First-principles data

FeAu3 in Pm-3m was studied in DFT-PBEsol (remark: not the ground state), where its E_form equals 0.21 eV per atom.